FrNa2LiCu2P2 in C2/m, no. 12, external pressure of 4 GPa / B3PW91 (remark: doubtful) / strong optical absorption onset E_onset at 10 μm⁻¹: 2.163 eV / reflectivity R(λ = 589 nm): 32.15 % / n(589 nm): 3.574 / extinction coefficient at 589 nm: 0.384 / n(193 nm): 1.552 / extinction coefficient at 193 nm: 1.835
Ca2SiSe4 in Cmmm, no. 65 / HSEsol / strong optical absorption onset E_onset at 10 μm⁻¹: 2.966 eV / reflectivity R(λ = 589 nm): 20.05 % / n(589 nm): 2.609 / extinction coefficient at 589 nm: 0.167 / n(193 nm): 2.256 / extinction coefficient at 193 nm: 2.118
bismuth telluride (Bi2Te3) in P2_1/m, no. 11 / optPBE-vdW / strong optical absorption onset E_onset at 10 μm⁻¹: 1.210 eV / reflectivity R(λ = 589 nm): 62.94 % / n(589 nm): 5.808 / extinction coefficient at 589 nm: 4.043 / n(193 nm): 1.527 / extinction coefficient at 193 nm: 1.103 [experiment: Bi2Te3 (R-3m): refractive index = 9 (at 15000 nm)]
ZnPb3O4 in Amm2 / evGW0@r²SCAN / strong optical absorption onset E_onset at 10 μm⁻¹: 2.358 eV / reflectivity R(λ = 589 nm): 23.64 % / n(589 nm): 2.862 / extinction coefficient at 589 nm: 0.280 / n(193 nm): 2.016 / extinction coefficient at 193 nm: 1.348
Ga2Al4P5As in P3m1, no. 156 / r²SCAN / strong optical absorption onset E_onset at 10 μm⁻¹: 3.228 eV / reflectivity R(λ = 589 nm): 27.44 % / n(589 nm): 3.200 / extinction coefficient at 589 nm: 0.002 / n(193 nm): 1.643 / extinction coefficient at 193 nm: 2.985
ordered PbSe0.5Te0.5 in Cm, no. 8 / LAK / strong optical absorption onset E_onset at 10 μm⁻¹: 1.698 eV / reflectivity R(λ = 589 nm): 50.41 % / n(589 nm): 5.367 / extinction coefficient at 589 nm: 1.660 / n(193 nm): 0.721 / extinction coefficient at 193 nm: 1.871
Ga4AlP2As3 in Imm2, -1.2% biaxial strain in the (010) plane / GGA-PBEsol / strong optical absorption onset E_onset at 10 μm⁻¹: 2.186 eV / reflectivity R(λ = 589 nm): 37.81 % / n(589 nm): 4.156 / n(193 nm): 1.118 / extinction coefficient at 193 nm: 2.692
ordered PbS0.2Te0.8 in R-3m, no. 166 / mTASK / strong optical absorption onset E_onset at 10 μm⁻¹: 2.147 eV / reflectivity R(λ = 589 nm): 47.28 % / n(589 nm): 5.376 / extinction coefficient at 589 nm: 0.367 / n(193 nm): 0.630 / extinction coefficient at 193 nm: 1.416
ZrSnSi2O8 in I-4, no. 82, biaxially strained by -1.5% in the (001) plane / GGA-PBEsol / strong optical absorption onset E_onset at 10 μm⁻¹: 3.996 eV / reflectivity R(λ = 589 nm): 13.97 % / n(589 nm): 2.194 / extinction coefficient at 589 nm: 0.000 / n(193 nm): 2.412 / extinction coefficient at 193 nm: 0.543
naquite (iron monosilicide), biaxially strained by -4.5% in the (110) plane / r²SCAN / strong optical absorption onset E_onset at 10 μm⁻¹: 0.739 eV / extinction coefficient at 193 nm: 2.067
KSrBi in P4/nmm, no. 129 / HSE / strong optical absorption onset E_onset at 10 μm⁻¹: 2.187 eV / reflectivity R(λ = 589 nm): 27.34 % / n(589 nm): 3.135 / extinction coefficient at 589 nm: 0.403 / n(193 nm): 0.638 / extinction coefficient at 193 nm: 1.137
MgZn5S6 in C222, no. 21, uniaxially strained by -3% along [001] / GW (G0W0 from PBEsol) / strong optical absorption onset E_onset at 10 μm⁻¹: 4.765 eV / reflectivity R(λ = 589 nm): 15.74 % / n(589 nm): 2.316 / extinction coefficient at 589 nm: 0.000 / n(193 nm): 3.270 / extinction coefficient at 193 nm: 0.885
Mg2HgCdTe4 in P3m1 / GGA-PBEsol / strong optical absorption onset E_onset at 10 μm⁻¹: 2.210 eV / reflectivity R(λ = 589 nm): 28.67 % / n(589 nm): 3.253 / extinction coefficient at 589 nm: 0.392 / n(193 nm): 1.327 / extinction coefficient at 193 nm: 2.201
Pd3ZnO6 in Cmmm, -1.5% uniaxial strain along [010] / CAM-B3LYP / strong optical absorption onset E_onset at 10 μm⁻¹: 4.557 eV / reflectivity R(λ = 589 nm): 21.52 % / n(589 nm): 2.731 / extinction coefficient at 589 nm: 0.000 / n(193 nm): 2.961 / extinction coefficient at 193 nm: 2.137
MgZnC in F-43m, no. 216 / GGA-PBEsol / strong optical absorption onset E_onset at 10 μm⁻¹: 2.202 eV / reflectivity R(λ = 589 nm): 32.40 % / n(589 nm): 3.594 / extinction coefficient at 589 nm: 0.403 / n(193 nm): 2.079 / extinction coefficient at 193 nm: 2.801
Sr3Sn2GeF18 in R32, no. 155 / HSE / strong optical absorption onset E_onset at 10 μm⁻¹: 8.780 eV / reflectivity R(λ = 589 nm): 2.539 % / n(589 nm): 1.379 / extinction coefficient at 589 nm: 0.000 / n(193 nm): 1.452 / extinction coefficient at 193 nm: 0.000
BeMg2SeTe2 in Imm2, no. 44, biaxially strained by -1.2% in the (010) plane / HSEsol / strong optical absorption onset E_onset at 10 μm⁻¹: 4.255 eV / reflectivity R(λ = 589 nm): 18.10 % / n(589 nm): 2.481 / extinction coefficient at 589 nm: 0.000 / n(193 nm): 2.174 / extinction coefficient at 193 nm: 2.468
Pb2AlTaO6 in P4/mmm / GW (G0W0 from HSE06) / strong optical absorption onset E_onset at 10 μm⁻¹: 4.949 eV / reflectivity R(λ = 589 nm): 16.34 % / n(589 nm): 2.357 / extinction coefficient at 589 nm: 0.000 / n(193 nm): 3.316 / extinction coefficient at 193 nm: 1.598
CuAu-ordered CuInS2 in P-4m2 / LDA / strong optical absorption onset E_onset at 10 μm⁻¹: 1.605 eV / reflectivity R(λ = 589 nm): 28.01 % / n(589 nm): 2.912 / extinction coefficient at 589 nm: 0.935 / n(193 nm): 1.750 / extinction coefficient at 193 nm: 1.992 [experiment: CuInS2 (chalcopyrite, I-42d): refractive index = 2.6]
CaCu3InS4 in Ama2, no. 40 / r²SCAN / strong optical absorption onset E_onset at 10 μm⁻¹: 2.181 eV / reflectivity R(λ = 589 nm): 28.42 % / n(589 nm): 3.231 / extinction coefficient at 589 nm: 0.392 / n(193 nm): 2.200 / extinction coefficient at 193 nm: 1.547
SiC2N4 in Pn-3m / r²SCAN+rVV10 / strong optical absorption onset E_onset at 10 μm⁻¹: 4.905 eV / reflectivity R(λ = 589 nm): 6.699 % / n(589 nm): 1.698 / extinction coefficient at 589 nm: 0.000 / n(193 nm): 1.678 / extinction coefficient at 193 nm: 1.290
YInCl6 in C2, no. 5 / PBEsol0 / strong optical absorption onset E_onset at 10 μm⁻¹: 5.994 eV / reflectivity R(λ = 589 nm): 7.552 % / n(589 nm): 1.758 / extinction coefficient at 589 nm: 0.000 / n(193 nm): 2.128 / extinction coefficient at 193 nm: 0.384
Na2LiAu3C6 in R32, no. 155 / r²SCAN / strong optical absorption onset E_onset at 10 μm⁻¹: 2.566 eV / n(589 nm): 2.525 / n(193 nm): 1.251 / extinction coefficient at 193 nm: 0.693
GaAlO3 in Cmc2_1, no. 36 / HSE06+D3(BJ) / strong optical absorption onset E_onset at 10 μm⁻¹: 5.913 eV / reflectivity R(λ = 589 nm): 7.976 % / n(589 nm): 1.787 / extinction coefficient at 589 nm: 0.000 / n(193 nm): 2.036 / extinction coefficient at 193 nm: 0.212
MgPbP2 in I-42d, no. 122 / r²SCAN / strong optical absorption onset E_onset at 10 μm⁻¹: 1.559 eV / reflectivity R(λ = 589 nm): 36.74 % / n(589 nm): 3.172 / extinction coefficient at 589 nm: 1.628 / n(193 nm): 1.516 / extinction coefficient at 193 nm: 2.173
BaGa4O7 in Pmn2_1, no. 31 / PBE0 / strong optical absorption onset E_onset at 10 μm⁻¹: 5.862 eV / reflectivity R(λ = 589 nm): 7.078 % / n(589 nm): 1.725 / extinction coefficient at 589 nm: 0.000 / n(193 nm): 1.993 / extinction coefficient at 193 nm: 0.217
Ti4Co3IrP4 in P-43m, no. 215, in the Ti4Co3IrAs4 lattice / mBJ / strong optical absorption onset E_onset at 10 μm⁻¹: 1.928 eV / reflectivity R(λ = 589 nm): 56.03 % / n(589 nm): 6.638 / extinction coefficient at 589 nm: 1.428 / n(193 nm): 1.726 / extinction coefficient at 193 nm: 2.175
AgNCO in Pm, no. 6 / r²SCAN50 / strong optical absorption onset E_onset at 10 μm⁻¹: 6.343 eV / reflectivity R(λ = 589 nm): 10.11 % / n(589 nm): 1.932 / extinction coefficient at 589 nm: 0.000 / n(193 nm): 2.583 / extinction coefficient at 193 nm: 0.196
alpha-PbO2-type SnO2 in Pbcn / GGA-PBEsol / strong optical absorption onset E_onset at 10 μm⁻¹: 3.409 eV / reflectivity R(λ = 589 nm): 15.38 % / n(589 nm): 2.274 / extinction coefficient at 589 nm: 0.175 / n(193 nm): 2.248 / extinction coefficient at 193 nm: 0.741 [experiment: SnO2 (tetragonal, P42/mnm): refractive index = 1.997 (293 K)]
coesite (SiO2) in C2/c, -2% biaxial strain in the (100) plane / evGW0@r²SCAN / strong optical absorption onset E_onset at 10 μm⁻¹: 10.98 eV / reflectivity R(λ = 589 nm): 4.134 % / n(589 nm): 1.510 / extinction coefficient at 589 nm: 0.000 / n(193 nm): 1.577 / extinction coefficient at 193 nm: 0.000 [experiment: unstrained SiO2 (coesite, monoclinic, C2/c): refractive index = 1.599 (at 589 nm)]
ordered Li2Sn0.5Si0.5S3 in P1, no. 1, +4.5% [100] uniaxial strain, lateral dimensions fixed / r²SCAN / strong optical absorption onset E_onset at 10 μm⁻¹: 3.026 eV / reflectivity R(λ = 589 nm): 15.83 % / n(589 nm): 2.322 / extinction coefficient at 589 nm: 0.000 / n(193 nm): 2.389 / extinction coefficient at 193 nm: 1.209
KNbO3 in Pm-3m, -1% uniaxial strain along [001] / r²SCAN / strong optical absorption onset E_onset at 10 μm⁻¹: 2.841 eV / reflectivity R(λ = 589 nm): 19.98 % / n(589 nm): 2.617 / extinction coefficient at 589 nm: 0.000 / n(193 nm): 1.259 [experiment: unstrained KNbO3 (Amm2): refractive index = 2.3]